Computed values

Task: estimate the r2SCAN+rVV10 result for a Ge dangling bond (backed by three Si) near the interface of SiO2 on relaxed Si0.75Ge0.25(001) (0.5 Å into the Si0.75Ge0.25 from interface 2, total charge 0, reaction: Ge• + NH3 → Ge-NH2 + H) (remark: one path at one site in one model; the bonds that change differ from those named; the released atom ends up bonded, not free; not checked against measurements).
Answer: energy of the transition state relative to the neutral dangling bond alone and NH3 in the gas 1.35 eV